Computed values

| Formula | Space group | Method | Formation enthalpy [eV/atom] |
|---|---|---|---|
| monoclinic Sc3In2AlN6 | #10 | r²SCAN | -1.23 |